First-principles data

compound	symmetry	theory	energy of formation [eV/atom]
CuBSSe	I2_12_12_1, #24	SOGGA	-0.26